ZrSi2 (space group Cmcm), Ru on Zr's site, rich limits set by the pure elements or spontaneous vacancies, ignoring other compounds / RPBE on r2SCAN geometries (remark: not checked against measurements) / solution energy (Zr-rich, Ru from bulk Ru): 2.23 eV / solution energy (Si-rich, Ru from bulk Ru): 0.57 eV
Au dissolved interstitially in amorphous silicon nitride SiN:H with 20% H, charge +2, Fermi level at mid-gap, mean over cells' lowest sites / HSE06 on r2SCAN geometries (remark: not checked against measurements; the glass is a bond-switching model; an electronic state is unsure; charge or spin leaves the guest in some cells; the guest binds to a flaw of the glass in some cells) / solution energy (against a free Au atom): 1.04 eV
NbB$_2$ (space group P6/mmm), interstitial gallium / optB86b-vdW on r2SCAN geometries (remark: not checked against measurements; it pushes an atom of B off its site) / solution energy (against bulk Ga): 8.16 eV
silicon-rich hydrogenated amorphous silicon nitride (SiN:H) with 13% H (modelled as Si52N56H16), one triplet O2 molecule, at one cell's lowest site, centred 2.04 Å from the nearest atom of the undisturbed glass, closest contact O to H 2.13 Å / r2SCAN on r2SCAN+rVV10 geometries (remark: not checked against measurements; the glass is a bond-switching model; the search can miss sites where the gas takes an electron or reacts) / solution energy (from the free gas, negative if bound): 0.33 eV
added Rh atom in a-HfAl$_2$O$_5$, charge 0, mean over cells' lowest sites / PBEsol on r2SCAN geometries (remark: not checked against measurements; a learned potential made the glass; the glass settled further in some cells) / solution energy (against bulk Rh): 3.04 eV / solution energy (against a free Rh atom): -3.64 eV
added Ir atom in a-Si$_2$N$_2$O, charge +2, Fermi level at mid-gap, mean over cells' lowest sites / HSE06 on r2SCAN geometries (remark: not checked against measurements; a learned potential made the glass; the guest binds to a flaw of the glass in some cells) / solution energy (against a free Ir atom): -1.00 eV
In interstitial in hydrogenated amorphous silicon carbonitride (a-SiCN:H, 21 at.% H), charge +2, Fermi level at mid-gap, mean over cells' lowest sites / r2SCAN+rVV10 on r2SCAN geometries (remark: not checked against measurements; the glass is a bond-switching model; the guest binds to a flaw of the glass in some cells; the glass settled further in some cells; charge or spin leaves the guest in some cells) / solution energy (against bulk In): 2.96 eV / solution energy (against a free In atom): 0.32 eV
a-SiOₓ (x = 1.5, Si$_{44}$O$_{66}$ model), one N2 molecule, at one cell's lowest site, centred 3 Å from the nearest atom of the undisturbed glass, closest contact N to O 2.96 Å / PBE0-D3(BJ) on r2SCAN+rVV10 geometries (remark: not checked against measurements; the glass is a bond-switching model; a lower site may be missing) / solution energy (from the free gas, negative if bound): -0.27 eV